Calculated properties

Crystal; Space group; System; Theory; Remark; Result
PdNiSi4; R-3m; -; DFT-r2SCAN; -; formation enthalpy -0.22 eV/atom
LiFeZr2O6; R3; -; OFR2; -; formation enthalpy -2.68 eV/atom
CdZnS₂; R3m; -; DFT-r2SCAN; -; min. optical phonon freq. at Γ (imag. as negative) 34.18 1/cm
Ti₄PAsBiSb; P2/m; -1.5% (001) biaxial strain; HISS+SOC; -; mean atomic volume 18.3 Å³ per atom
Ga₇PSb₆; I4̄m2; -; HISS; -; calculated minimum direct band gap 1.129 eV
IrNiCu₂; Pmm2; -; DFT-HSE06; doubtful: it includes the strain energy of another functional's geometry; formation enthalpy 0.18 eV/atom
Ti₄MoWC₄; Pm; -; SevenNet-l3i5 (machine-learned potential); -; "polycrystalline shear wave velocity 3.671 km/s; θ_D^el 533.8 K"
HfZrRu₂P₂; P4̄m2; -; DFT-r2SCAN; without LO-TO splitting; maximum zone-center phonon frequency (no LO-TO splitting) 268 1/cm
SnZrCl6; R-3; +1.6% uniaxial strain along [0001]; DFT-HSE06; without LO-TO splitting; maximum zone-center phonon frequency (no LO-TO splitting) 326 1/cm
Na₂TaBiO₆; R3; P = 4 GPa; HSEsol; -; calculated minimum direct band gap 3.295 eV
Sr₅Bi₂O₂; P4/mmm; -; MACE-MPA-0 (machine-learned potential); -; bulk modulus 43 GPa
CaSiF6; Fm-3m; -; SevenNet-0 (machine-learned potential); -; mean atomic volume 15.9 Å³ per atom